Computed values

compound	case	method	remark	reactant E_ad (negative for exothermic adsorption) [eV]	final-state energy with the by-product desorbed, referenced to the isolated reactants [eV]	energy change on going from infinitely separated reactants to surface-bound products, before any desorb [eV]	E_des of the gas-phase product [eV]
α-cristobalite SiO2(101) with 4.9 single silanols per nm²	reaction B-O-H* + Ti(OMe)4 → B-O-Ti(OMe)3* + MeOH (next cycle's ligand exchange; following O-H* + BCl3 → O-BCl2* + HCl and then O-BCl2* + H2O → O-BCl(OH)* + HCl and then O-BCl(OH)* + H2O → O-B(OH)2* + HCl; the grafted B is bonded to one O of the surface), 1.63 nm² cell	HSE06-D3(BJ)//r2SCAN+rVV10 with a ωB97M-V cluster correction	not checked against measurements	-1.30	-0.54	-1.21	0.68